Formula, Symmetry, Functional, Result
orthorhombic Rh5AgSn2, "Pbam, No. 55", r²SCAN, formation energy -0.18 eV/atom
orthorhombic RuSO4, "Cmcm, No. 63", HSE, volume 11.3 Å³/atom